ωB97M-V without VV10//ωB97X-D3(BJ) run on gaseous W(CO)5(NCMe), name: (acetonitrile)pentacarbonyltungsten (remark: not checked against measurements) finished: mean static electronic polarizability ⟨α⟩ = 25.2 Å³